Calculated properties

formula; system; method; remark; result
unsupported (101) nanosheet comprising 8 cationic layers of orthorhombic Pca21-ZrO₂; polar axis c, 1×2 cell, with 3 × (OH⁻ added on the positive face and H⁺ added on the negative face) per 74 Å² cell; r²SCAN+rVV10; not checked against measurements; "effective coordination number in cation layer 7 (counted from the polarization's positive face) 6.4; effective coordination number in cation layer 8 (counted from the polarization's positive face) 5.1"
a free-standing (001) film of 12 cation layers cut from polar orthorhombic (Pca21) HfO2; polar axis c, bare, faces named by its polarization as cut; r²SCAN+rVV10; "not checked against measurements; the film left that phase as it relaxed, and what it became depends on the search; the phase may yet survive in DFT; a lower form may have been missed"; "effective coordination number in cation layer 7 (counted from the polarization's positive face) 6.7; effective coordination number in cation layer 8 (counted from the polarization's positive face) 6.7; effective coordination number in cation layer 9 (counted from the polarization's positive face) 6.6; effective coordination number in cation layer 10 (counted from the polarization's positive face) 6.4; effective coordination number in cation layer 11 (counted from the polarization's positive face) 5.9; effective coordination number in cation layer 12 (counted from the polarization's positive face) 4.7"
freestanding Hf₀.₅Zr₀.₅O₂ membrane with (011) faces and 8 cation layers, derived from the centrosymmetric Pbcn polymorph; indexed on a 4.9 × 5.7 × 5.2 Å cell, Hf and Zr in alternate planes, bare; r²SCAN+rVV10; not checked against measurements; "effective coordination number in cation layer 7 (counted from the face with the higher vacuum level) 5.6; effective coordination number in cation layer 8 (counted from the face with the higher vacuum level) 4.5"